First-principles data

tungstenite (WS<sub>2</sub>) (P6<sub>3</sub>/mmc, hexagonal), H–vacancy complex (H<sub>i</sub>–v<sub>W</sub>), 2H polytype, at the measured lattice, charge 0, Cs symmetry
functional: DFT-r2SCAN
length of the defect's H-S bond: 1.352 angstrom
total magnetic moment (spin contribution): 1 μ_B